Simulation summary

Within TM, CdSn$_{3}$Te$_{4}$ (P4/mmm) (remark: doubtful: it includes the strain energy of another functional's geometry) is found to have a ΔE$_{f}$ of -0.29 eV atom⁻¹.
Within LAK, AgAuIn$_{4}$ (P4/mmm) (remark: doubtful: it includes the strain energy of another functional's geometry) is found to have a ΔE$_{f}$ of -0.11 eV atom⁻¹.
Within PET-OMAD-S (machine-learned potential), Sr2AgAu3Al6 (P-6m2) is found to have a ΔE$_{f}$ of -0.48 eV atom⁻¹.
Mg$_{3}$Y$_{3}$ZnSi$_{2}$ (P-62m) was studied in r²SCAN, where its ΔE$_{f}$ equals -0.58 eV atom⁻¹.
Within PET-OMat-S (machine-learned potential), Ti$_{6}$Mo$_{2}$Cu$_{3}$Ni (I4mm) is found to have a ΔE$_{f}$ of -0.15 eV atom⁻¹.
Within HSE, PdCd (Pnma) is found to have a ΔE$_{f}$ of -0.50 eV atom⁻¹.
LaAgGa$_{2}$Al (I-4m2) was studied in DFT-LDA, where its ΔE$_{f}$ equals -0.58 eV atom⁻¹.
Within GGA-PBEsol, VPd$_{2}$Ag (Fmmm) is found to have a ΔE$_{f}$ of -0.11 eV atom⁻¹.